DFT results

* amorphous InGaZnO<sub>4</sub> generated with a cooling rate of 270 K/ps, O atom (neighbours Ga at 1.90 Å (which has 4 O), Ga at 1.91 Å (4 O), Zn at 2.11 Å (5 O), In at 2.27 Å (5 O)), pristine, quenched model 7: r²SCAN (remark: not checked against measurements; a learned potential made the glass) initial-state O 1s core-level binding energy shift relative to the O average in the defect-free film 0.36 eV
* ScAl<sub>7</sub>N<sub>8</sub> (space group Cm), As at the Al position (As<sub>Al</sub>), ordered compound, not a random alloy, Wyckoff site 2a, 4 × N at d<sub>avg</sub> = 1.91 Å: r2SCAN with HSE06 band edges (remark: a further charge may be stable) q<sub>max</sub> (stable charge states) 2 e
* Si-terminated tetragonal MoSi<sub>2</sub>(112) surface with one Si atom at 0.5 Å depth replaced by Hf: r2SCAN+rVV10 on rescaled rev-vdW-DF2 geometries (remark: the same calculation in rev-vdW-DF2 missed its lab check on pure metals) E<sub>sub</sub> (Hf replacing Si, solid Hf and Si as references) 0.03 eV, solute segregation energy (zero at the corresponding site 4.4 Å deep, negative where this site is more stable) -1.12 eV
* Mg–Ba pair (neutral atoms, isolated), lowest of the calculated electronic states: scalar-relativistic r2SCAN gap from the lowest to the next electron configuration found with the atoms 0.2 Å apart 0.25 eV, gap from the lowest to the next electron configuration found with the atoms 0.25 Å apart 0.21 eV, gap from the lowest to the next electron configuration found with the atoms 0.3 Å apart 0.15 eV, gap from the lowest to the next electron configuration found with the atoms 0.35 Å apart 0.55 eV, gap from the lowest to the next electron configuration found with the atoms 0.4 Å apart 0.46 eV, gap from the lowest to the next electron configuration found with the atoms 0.45 Å apart 0.38 eV
* polar orthorhombic (Pca21) ZrO2 with La on 6.25% of the cation sites and Nb on 6.25% of the cation sites, (001) film at 0% biaxial strain, one quasi-random Zr28La2Nb2O64 cell: r2SCAN+rVV10 (remark: not checked against measurements) lattice parameter a 5.293 Å, unit-cell edge b 5.097 Å, unit-cell dimension along the c axis 5.117 Å
* surface reaction CNH(ads) → NH(ads) + C(ads) on the Si/Ti-terminated (131) face of C54-TiSi<sub>2</sub> (lattice parameters a < b < c): harmonic transition-state theory on RPBE//rev-vdW-DF2 (remark: the surface itself rearranges) log10 of the reverse rate constant in s⁻¹ at 300 °C, per site at unit coverages -3.6
* gas-phase reaction Co2(CO)8 → 2 Co(CO)4: ωB97M(2)//PBE0-D3(BJ) (remark: not checked against measurements; far from the other functionals; the dimer is a loose pair) Δ<sub>diss</sub>H(298 K) 242.6 kJ mol⁻¹
* pristine β-Si<sub>3</sub>N<sub>4</sub>(0001), O atom (in O2; bonded to O, and to Si of the surface) of reacted O3 (split into O (on Si) and O2 (on N and Si)), coverage 0.67 × 10¹⁴ cm⁻²: r2SCAN on r2SCAN+rVV10 geometries (remark: the surface is metastable, as it has a lower form; other products may be lower; less sure, as electrons probably drifted into a level that the hole pulls down) QTAIM charge of O in the presence of the core hole, including the hole's charge -0.60 e, core-hole-induced increase in the adsorbate's Bader electron count (overestimates CT) 0.71
* thin melt-and-quench TiN overlayer on the (211) surface of bcc Mo, overlayer of 44 atoms/nm², configurational average (n = 2), 146 Å² surface supercell: r²SCAN (remark: a learned potential made the layer) average Mo-N bonding distance, added atoms to substrate atoms 2.13 Å, average Mo-Ti bonding distance, added atoms to substrate atoms 3.01 Å
* transformation of H<sub>2</sub>O plus SiBr(SiH<sub>3</sub>)<sub>3</sub> into HBr plus Si(OH)(SiH<sub>3</sub>)<sub>3</sub> under aqueous conditions, solutes in molecular (undissociated) form, 1 M in pure water, implicit solvation only: LC-ωPBE-D3(BJ)/SMD//B3LYP-D4 (remark: checked against only a few measurements) reaction Gibbs energy Δ<sub>r</sub>G at 25 °C 29.1 kJ mol⁻¹
* Si(111), with one H on each top Si atom, surface Si atom (bonded to H and 3 Si, and to Mo of the adsorbate; level with the adsorbate-free surface's top heavy atom) beside reacted MoO2Cl2 (split into Cl2MoO (on H and Si) and O (on Si)), coverage 0.87 per nm²: HSE06 ΔSCF on r2SCAN+rVV10 geometries (remark: its lab check passed, but had no case like this; other products may be lower) Si 2p3/2 core ionization energy (relative to the vacuum level of the surface with no adsorbate, calibrated using one experimental peak) 104.22 eV, ΔBE(Si 2p3/2) vs. the substrate peak 0.15 eV
* cyclo-C(CHCH<sub>2</sub>)CHCHCHCH adsorbed on Ni(111): rev-vdW-DF2 shortest adsorbate-to-substrate C–Ni bond distance 1.97 Å, maximum C-C bond length within the adsorbate 1.47 Å
* clean InAs(110), reaction Mg (adatom) + In (top layer) → Mg (top layer) + In (adatom) (an adatom's exchange into the top layer), 1.57 nm² cell: rev-vdW-DF2//r2SCAN+rVV10 (remark: not checked against measurements) Δ<sub>r</sub>E -0.66 eV
* Al(111) with 8.2×10¹⁴ F/cm² on its terrace, etch step *AlF + *F → AlF2(g) (the Al is an adatom, and takes F from the terrace), 1.10 nm^2 surface supercell: RPBE//r2SCAN+rVV10 (remark: not checked against measurements; other bonds change too; the open-shell product is less sure) effective activation energy E<sub>a</sub>,eff (largest uphill climb from any state to a later one, desorption included) 2.16 eV
* LaF<sub>3</sub>(0001) surface, reaction La* + 3 F* + HNMe2(g) → La vacancy + LaF2(NMe2)(g) + HF(g) at a top La atom (originally bonded to 9 F), 1.33 nm^2 surface supercell: r2SCAN+rVV10 (remark: this method missed its lab check on which materials etch) overall reaction energy per atom removed 7.80 eV
* Sc–As pair (neutral atoms, isolated), ΔE = E<sub>pair</sub> − ΣE_atom, lowest electronic state identified: scalar-relativistic ωB97M-V (remark: not checked against measurements) pair potential V(r) at r = 1.2 Å 46.77 eV, pair potential V(r) at r = 1.3 Å 30.51 eV, pair potential V(r) at r = 1.4 Å 19.81 eV, pair potential V(r) at r = 1.5 Å 12.50 eV, pair potential V(r) at r = 1.6 Å 7.584 eV, pair potential V(r) at r = 1.8 Å 1.644 eV
* reaction Rh(hfac)(CO)2* + O* → Rh(CF3C(O)CC(CF3)O)(CO)2* + OH* on Rh(211), hfac: hexafluoroacetylacetonate: RPBE//rev-vdW-DF2 E<sub>act</sub> vs. separately adsorbed reactants 2.67 eV
* HCHO adsorbed on Ru(0001), with a quarter layer of O in hcp hollows (2×2), coverage 0.99 per nm², intact: rev-vdW-DF2 shortest C(adsorbate)-Ru(surface) bond length 2.14 Å
* amorphous In-Ga-Zn oxide (In:Ga:Zn = 2:2:1), O atom (bonded to 2 In, 1 Ga and 1 Zn at 1.85 to 2.42 Å), defect-free, quenched sample 7: r²SCAN (remark: such values missed their lab check; a learned potential made the glass; the sign means little, as η is near 1) ¹⁷O QCC (C_Q) 2.38 MHz, η<sub>Q</sub> 0.97
* gas-phase DEA channel SeH(CH=CH2) + e⁻ → SeH⁻ + C<sub>2</sub>H<sub>3</sub>: PBE0-D3(BJ)//ωB97X-D3(BJ) (remark: not checked against measurements) thermochemical reaction threshold ΔE(0 K) 1.01 eV
* one Sb dopant at a first-layer Cu lattice site of the Cu(110) slab: r2SCAN+rVV10 on rescaled rev-vdW-DF2 geometries (remark: the same calculation in rev-vdW-DF2 missed its lab check on pure metals) substitutional impurity formation energy (μ_Sb set by gaseous SbH<sub>3</sub> minus 3/2 H<sub>2</sub>, μ_Cu by bulk solid Cu) -2.83 eV, solute segregation energy (zero at the corresponding site 3.7 Å deep, negative where this site is more stable) -2.22 eV
* SiBrCH<sub>3</sub> on Si-terminated NbSi<sub>2</sub>(10-12): RPBE//rev-vdW-DF2 (remark: the same calculation in rev-vdW-DF2 missed its lab check) ΔE<sub>f</sub> [CH<sub>4</sub>(g)/SiH<sub>4</sub>(g)/HBr(g)/H<sub>2</sub>(g) reference] -0.44 eV
* amorphous In-Ga oxide (In:Ga = 1:2), O atom (bonded to 3 Ga; 3.17 Å from the defect) at interstitial H (charge -1; as a hydroxyl; nearest metals In at 2.6 Å, In at 2.8 Å, Ga at 2.9 Å, Ga at 3.0 Å and Ga at 3.4 Å): LAK on r2SCAN geometries (remark: such values missed their lab check; a learned potential made the glass; metals trap two of the electrons, and in HSE06 such forms are almost never as stable as charge +1) ¹⁷O QCC (C_Q) 2.80 MHz
* bare AlN(10-10), Si atom (in ClH2Si; bonded to 2 H and Cl, and to N of the surface) of reacted SiH2Cl2 (split into ClH2Si (on Al and N) and Cl (on Al)), coverage 1.08 per nm²: r2SCAN+rVV10 (remark: other products may be lower) d(Si–H) 1.47 Å, d(Si–Cl) 2.29 Å, r(Si_ads–N_surf) 1.73 Å, z − z(top heavy atom of the adsorbate-free surface) 1.9 Å
* α-quartz SiO2 (space group P3221), Al on Si's site next to interstitial H, charge 0, C1 symmetry, local vibrational mode: the only one, mainly a stretch of O-H: RPBE at r2SCAN's lattice harm. freq. 3455 cm⁻¹
* the gas-phase dissociation RhCp(CO)(CNMe) → Rh(CO)(CNMe) + Cp, CNMe: methyl isocyanide: r2SCAN-D4//ωB97X-D3(BJ) (remark: not checked against measurements) BDE at 0 K 3.65 eV
* W-for-S substitution in a suspended 2H Janus WSSe monolayer: r2SCAN+rVV10 + SOC (remark: such values missed their lab check) (-/0) acceptor level above the valence band 1.31 eV, (-/0) acceptor level below the conduction band 0.27 eV, vacuum-aligned ε(0/-1) -4.12 eV
* 4H-silicon carbide, Fe interstitial (Fe<sub>i</sub>), spin-polarized, total moment 2 μB at charge state 0 and 1 μB at charge state -1: HISS (remark: this method missed its lab check) (-/0) acceptor level above the valence band 3.15 eV, (-/0) acceptor level below the conduction band 0.53 eV
* NHBr<sub>2</sub>⁻(g, loosely bound complex) → NHBr(g) + Br⁻(g): ωB97M-V//ωB97X-D3(BJ) (remark: not checked against measurements) ΔE<sub>diss</sub>(0 K) 0.61 eV
* *NH<sub>2</sub> → *NH + *H on CoSi<sub>2</sub>(111) (Si-terminated): harmonic transition-state theory on RPBE//rev-vdW-DF2 log10 of the forward rate coefficient in s⁻¹ at 200 °C -1.1, log10 of the forward rate coefficient in s⁻¹ at 300 °C 1.4, log10 of the forward rate coefficient in s⁻¹ at 400 °C 3.2, log10 of the reverse rate constant in s⁻¹ at 300 °C, per site at unit coverages 7.3
* zinc-blende GeSi (space group F-43m), Sn at the Si position (Sn<sub>Si</sub>), ordered structure, neutral charge state: r²SCAN Sn off-centering distance d<sub>off</sub> 0.00 Å
* gaseous InF3(SMe2), name: (dimethyl sulfide)trifluoroindium: binary-encounter-Bethe (BEB) theory on Hartree-Fock orbitals with an ωB97M-V threshold (remark: not checked against measurements) Maxwellian EII rate coefficient at kT_e = 2 eV 9.9e-17 m³/s, Maxwellian EII rate coefficient at kT_e = 3 eV 1.1e-15 m³/s, Maxwellian EII rate coefficient at kT_e = 5 eV 1e-14 m³/s, Maxwellian EII rate coefficient at kT_e = 10 eV 7e-14 m³/s